tetragonal AtF2ISr2 (space group P4mm, #99) was studied in the Bethe-Salpeter equation (on r2SCAN's bands), where its BSE binding energy of the lowest singlet exciton equals 0.467 eV, its splitting between the lowest singlet and the lowest bright exciton equals 0.000 meV, its total oscillator strength density of the lowest-lying bright exciton equals 4.26 per nm³ and its first bright exciton's oscillator strength in its most strongly absorbed polarisation equals 6.4 per nm³.
orthorhombic CaGdH4Ir2 (space group Amm2, #38) was studied in r²SCAN (remark: the magnetic order is undecided), where its magnetic moment equals 0.00 μ_B/atom.
Within r²SCAN, tetragonal Mo11Nb4 (space group I4/m, #87) is found to have an energy width of the hyperbolic regime of 0.00 eV, a chroma C* of 1, a CIELAB lightness of 81, a redness (a*) of 0.00, a colour coordinate b* of -1 and a minimum principal-axis plasma energy ħω_p,min of 6.61 eV.
tetragonal Al2Pt2Y (space group P4/nmm, #129) was studied in r²SCAN, where its volume equals 18.2 Å^3/atom.
triclinic C4CaN4S4Zn (space group P-1, #2) was studied in r²SCAN (remark: without LO-TO splitting), where its highest phonon wavenumber at q = 0 (without LO–TO splitting) equals 2174 cm⁻¹.
Within r2SCAN+rVV10, rhombohedral CsF6Ta (space group R-3, #148) is found to have a volume of 17.1 Å^3/atom.
Within r²SCAN, orthorhombic Bi2Ga4O9 (space group Pbam, #55) is found to have a m_e* of 0.66 m0.
Within r2SCAN+rVV10, orthorhombic H2O3Ti (space group Amm2, #38) is found to have a mass per unit volume of 3.16 g/cm³, an energy above the lowest-energy combination of other phases of 59 meV atom⁻¹ and an atomization energy per atom of 5.19 eV per atom.
monoclinic OsSbSe (space group P21/c, #14) was studied in r²SCAN, where its volume equals 20.2 Å^3/atom.
distorted infinite-layer CaFeO2 was studied in HSE, where its calculated bandgap equals 2.42 eV.
tetragonal Ga5NiSc (space group P4/mmm, #123) was studied in isotropic Eliashberg theory in PBEsol, where its isotropic Eliashberg T_c equals 0.2 K.
orthorhombic F2O3SeZr (space group Pnma, #62) (window: 700 1400) was studied in r²SCAN, where its wavenumber of the most intense Raman band in the 700–1400 cm⁻¹ region equals 714 cm⁻¹, its Raman scattering efficiency of the strongest peak in the 700–1400 cm⁻¹ range equals 124.1 10⁻⁹ per cm and steradian, its total Raman dS/dΩ (non-LO modes, 700–1400 cm⁻¹) equals 180.4 10⁻⁹ per cm and steradian, its integrated intensity of the strongest Raman peak between 700 and 1400 cm⁻¹ relative to the whole spectrum equals 30 % and its highest Γ-point phonon frequency without LO–TO splitting equals 914 cm⁻¹.
Within GGA-PBEsol, hexagonal BiNi2Te (space group P-6m2, #187) is found to have a bulk resistivity at room temperature of 17.1 μΩ·cm.
orthorhombic RhY3 (space group Pnma, #62) was studied in r2SCAN+D4, where its mass per unit volume equals 5.69 g/cm³, its energy above the lowest-energy combination of other phases equals -6 meV atom⁻¹ and its D(E_F) equals 0.89 per eV per atom.
Within PBEsol, at 300 K with vibrations, Li2PrIBr2 (space group R3m) is found to have a mean atomic volume at T = 300 K from the PBEsol functional with lattice vibrations of 24.58 Å^3/atom.
Within r²SCAN, Li3BrCl2 (space group P-3m1) is found to have a calculated E_g^dir of 6.00 eV.